- Hf₃MgPt₂ [#123]: PBEsol lowest Γ-point phonon frequency excluding acoustic modes (imaginary reported as negative) 61.47 1/cm
- LuFeSi [P-62m]: r2SCAN (remark: doubtful) lowest Γ-point phonon frequency excluding acoustic modes (imaginary reported as negative) 100.3 1/cm
- Cu₇Ni [#139]: MACE-MPA-0 (machine-learned potential) lowest Γ-point phonon frequency excluding acoustic modes (imaginary reported as negative) 121.1 1/cm
- CCdMnSc₂ [#123]: PET-OMat-S (machine-learned potential) (remark: not the ground state) lowest Γ-point phonon frequency excluding acoustic modes (imaginary reported as negative) 89.33 1/cm
- FLaS [#129]: PBEsol lowest Γ-point phonon frequency excluding acoustic modes (imaginary reported as negative) 89.89 1/cm
- La₂Sn₃Zn₅ [#115]: PET-OMat-S (machine-learned potential) lowest Γ-point phonon frequency excluding acoustic modes (imaginary reported as negative) -28.74 1/cm
- chalcopyrite MgSiN2 [I-42d], +2.4% biaxial strain in the (001) plane: PBEsol lowest Γ-point phonon frequency excluding acoustic modes (imaginary reported as negative) 264.2 1/cm, ε∞ (isotropic average) 4.535, polarization-averaged long-wavelength refractive index 2.130, birefringence (ne − no) 0.082
- Ca2Al2O5 [Immm]: MACE-MPA-0 (machine-learned potential) lowest Γ-point phonon frequency excluding acoustic modes (imaginary reported as negative) -86.95 1/cm
- H4Hg2P2BrCl [Pmm2]: MACE-MPA-0+D3(BJ) (machine-learned potential) lowest Γ-point phonon frequency excluding acoustic modes (imaginary reported as negative) -42.75 1/cm
- MoNb [#221], -3% [110] uniaxial strain: r2SCAN lowest Γ-point phonon frequency excluding acoustic modes (imaginary reported as negative) 253.0 1/cm
- Cl₅Cs₂Sc [#123]: PET-OMAD-S (machine-learned potential) lowest Γ-point phonon frequency excluding acoustic modes (imaginary reported as negative) 39.53 1/cm
- AlCo₄W [#216]: HSE06 (remark: doubtful) lowest Γ-point phonon frequency excluding acoustic modes (imaginary reported as negative) -283.4 1/cm
- Be₂Cs₂F₈Sr [#166]: SevenNet-0+D3(BJ) (machine-learned potential) lowest Γ-point phonon frequency excluding acoustic modes (imaginary reported as negative) -72.95 1/cm
- MnO₄Zr [#14]: MACE-MPA-0 (machine-learned potential) lowest Γ-point phonon frequency excluding acoustic modes (imaginary reported as negative) 67.60 1/cm
- C₄Hf₅MoN₂ [#12]: PET-OMat-S (machine-learned potential) lowest Γ-point phonon frequency excluding acoustic modes (imaginary reported as negative) 98.04 1/cm
- ClFeMoSe₄ [#129]: r2SCAN+rVV10 (remark: doubtful) lowest Γ-point phonon frequency excluding acoustic modes (imaginary reported as negative) -51.94 1/cm